Simulation summary

BaTa2O3(PO4)2 (R-3m); DFT-r2SCAN; magnitude of e²qQ/h at the Ta site: 510 MHz; highest Ta NQR frequency: 109 MHz; electric field gradient (EFG) Vzz at phosphorus nuclei: -3.66 ×10²¹ V/m²; (Vxx − Vyy)/Vzz at the P site: 0.00
Li2BaSiSe4 (I-42m); r²SCAN+rVV10; magnitude of e²qQ/h at the Ba site: 12.0 MHz; highest Ba NQR frequency: 6.02 MHz; electric field gradient (EFG) Vzz at silicon nuclei: 0.166 ×10²¹ V/m²; (Vxx − Vyy)/Vzz at the Si site: 0.00; electric field gradient (EFG) Vzz at selenium nuclei: 26.1 ×10²¹ V/m²; (Vxx − Vyy)/Vzz at the Se site: 0.04